DFT results

Q: What does GFN1-xTB (tight binding) give for Nb8Mn (space group I4/mmm) (remark: without LO-TO splitting)?
A: The ω_max(Γ) is 205 cm⁻¹.

Q: What does r2SCAN meta-GGA give for Sr2GaSe4 (space group P21/c) (remark: without LO-TO splitting)?
A: The ω_max(Γ) is 287 cm⁻¹.

Task: estimate the HSE06 hybrid DFT result for TiPt3Cu2 (space group Cmmm) (remark: without LO-TO splitting).
Answer: ω_max(Γ) 244 cm⁻¹

Task: estimate the PET-OMat-S (machine-learned potential) result for MoCo2 (space group I41/amd) (remark: without LO-TO splitting).
Answer: ω_max(Γ) 249 cm⁻¹

Task: estimate the PET-OMat-S (machine-learned potential) result for Cu5Li4 (space group I4/mmm) (remark: without LO-TO splitting).
Answer: ω_max(Γ) 454 cm⁻¹

Task: estimate the MACE-MPA-0 (machine-learned potential) result for CoAlGe (space group P4/nmm) (remark: without LO-TO splitting).
Answer: ω_max(Γ) 327 cm⁻¹

Task: estimate the EAM (force field) result for Ti2TaW5 (space group P42/mmc) (remark: without LO-TO splitting).
Answer: ω_max(Γ) 288 cm⁻¹

Q: What does r2SCAN meta-GGA give for PmPo (space group Fm-3m) (remark: without LO-TO splitting)?
A: The ω_max(Γ) is 125 cm⁻¹.

Task: estimate the AM05 result for Li8Cu (space group I4/mmm) (remark: without LO-TO splitting).
Answer: ω_max(Γ) 392 cm⁻¹

Q: What does SevenNet-0 (machine-learned potential) give for Ti2Al2WRu3 (space group P4mm) (remark: without LO-TO splitting)?
A: The ω_max(Γ) is 388 cm⁻¹.

Q: What does MACE-MPA-0 (machine-learned potential) give for Ta2Ni12Si7 (space group P-3) (remark: without LO-TO splitting)?
A: The ω_max(Γ) is 389 cm⁻¹.

Task: estimate the MACE-MPA-0 (machine-learned potential) result for Fe2Pd8Pt (space group C2/m) (remark: without LO-TO splitting).
Answer: ω_max(Γ) 209 cm⁻¹